Q: What does ωB97M(2)//PBE0-D3(BJ) give for the gas-phase reaction CoCl2(NH3) → CoCl2 + NH3 (remark: this method missed its lab check)?
A: The bond dissociation enthalpy at 298 K is 102.8 kJ/mol.

Task: estimate the rev-vdW-DF2 result for the COOH/Ru(0001) adsorption system.
Answer: shortest bond from adsorbate O to surface Ru 2.14 Å, shortest bond from adsorbate C to surface Ru 2.04 Å, longest O-C bond length within the adsorbate 1.34 Å and O-H bond length within the adsorbate 0.98 Å

Q: What does r2SCAN + T-matrix and Boltzmann transport give for a vacant O lattice site in rhombohedral Ga1 In1 O4 Zn1 (space group R3m, no. 160) (ordered model, (1 Zn + 3 In)-coordinated O site, neutral, 1e20 defects/cm³, averaged over directions) (remark: this method missed its lab check; the real, disordered material conducts heat much less well; a lower structure may have been missed; this charge state may not be the stable one)?
A: The lattice thermal conductivity at 300 K (free paths limited by boundaries to 20 nm) is 5.00 W/(m K), the lattice thermal conductivity at 300 K (free paths limited by boundaries to 100 nm) is 7.82 W/(m K) and the lattice thermal conductivity at 300 K (free paths limited by boundaries to 1000 nm) is 11.8 W/(m K).

Q: What does HSE06 give for tetragonal (P42/nmc) Hf0.5Zr0.5O2 with V on 6.25% of the cation sites and N on 3.12% of the anion sites (stress-free, one quasi-random Hf15Zr15V2O62N2 cell) (remark: not checked against measurements; the tetragonal cell is distorted, and is tetragonal only on average; the cell is held, and may deform if free)?
A: The mean optical permittivity is 4.73.

Q: What does BEEF-vdW on rev-vdW-DF2 geometries give for an ordered monolayer of the thiol C2H6S (R-SH → RS* + ½ H2, R = ethyl) on pristine Ni(111) (4.81 molecules per nm², 1 per cell) (remark: not checked against measurements; uncertain by about 0.2 μB)?
A: The change in the ferromagnetic slab's spin moment on coating is -0.4 μB per molecule.

Task: estimate the PBEsol result for Al on the Si site in 4H-SiC (4H polytype, hexagonal (h) Si site, charge -1).
Answer: on-site force constant of Al (softest direction) 18.9 eV/Å², on-site force constant of Al (intermediate direction) 19.6 eV/Å² and on-site force constant of Al (stiffest direction) 19.6 eV/Å²

Q: What does r2SCAN+rVV10//rev-vdW-DF2 give for cubic Al1 Pd1(201) (space group P2_13, no. 198) (outer planes as cut: Pd/Pd/Al/Al at depths of 0.0/0.2/0.4/0.7 Å) (remark: not checked against measurements)?
A: The work function is 4.16 eV.

Task: estimate the r2SCAN with HSE06 band edges result for B on Zr's site in HfZrO4 (space group Cmmm) (with chemical potentials relative to the elements of 0 eV for B and 0 eV for Zr) (remark: not checked against measurements).
Answer: formation energy with Fermi level at valence band top (charge +3) 4.94 eV, formation energy with Fermi level at valence band top (charge +2) 6.25 eV, formation energy with Fermi level at valence band top (charge -1) 8.64 eV and formation energy with Fermi level in mid gap 5.99 eV

Q: What does ωB97M-V/SMD//B3LYP-D4 give for Ga–P bond cleavage in Ga(OH)2(H2O)-PH2 (a cluster model of GaP) by HF in aqueous solution (no further explicit waters, etchant at 1 mol/L, a path on which the metal first binds the new group) (remark: this method missed its lab check; includes the metal's uptake of water; the metal may hold too few waters)?
A: The Gibbs energy of the product complex relative to the separated reactants (25 °C) is -37.8 kJ/mol.

Task: estimate the r2SCAN on HSE06 geometries result for a vacancy on the N sublattice in Al1 N1 (charge +2, spin 1/2, about C3v symmetry, nucleus: Al with 4 N at 1.88 to 1.89 Å, 3.14 Å from the atom with the most spin).
Answer: quadrupole coupling eQVzz/h of ²⁷Al -0.64 MHz and net spin on the atom (in its Voronoi cell) 0.003 electrons

Task: estimate the rev-vdW-DF2 result for interstitial H in the subsurface of Si-terminated TaSi2(10-12) (1.0 H atoms/nm², most stable site 2.15 to 4.3 Å deep).
Answer: vibrational frequency of H in the fixed host (lowest of three modes) 547 cm⁻¹, vibrational frequency of H in the fixed host (middle of three modes) 1045 cm⁻¹ and vibrational frequency of H in the fixed host (highest of three modes) 1413 cm⁻¹

Q: What does r2SCAN+rVV10 give for a shorted capacitor of polar (Pca21) HfO2 (001) between Mo-ended MoN(0001) electrodes (8 cation planes thick, NiAs-type MoN strained to fit the film, abrupt single-domain model, polarization counted from cubic fluorite, planes counted from the interface that the polarization points away from) (remark: not checked against measurements; the electrode is strained by up to 5.7%)?
A: The out-of-plane polar cation-anion offset in cation plane 2 is 0.29 Å, the out-of-plane polar cation-anion offset in cation plane 3 is 0.31 Å, the out-of-plane polar cation-anion offset in cation plane 4 is 0.31 Å, the out-of-plane polar cation-anion offset in cation plane 5 is 0.31 Å, the out-of-plane polar cation-anion offset in cation plane 6 is 0.32 Å and the out-of-plane polar cation-anion offset in cation plane 7 is 0.32 Å.